Formula	Space group	System	Method	Result
MgMnGe	P4/nmm, tetragonal	(100) surface plane, 7.7 Å thick film	MACE-MPA-0 (machine-learned potential)	γ_surf 1.1 J/m^2
Sr3In2As4	C2/m, monoclinic	(010) surface plane, 8.7 Å thick film	rev-vdW-DF2	calculated VBM–CBM gap 0.4 eV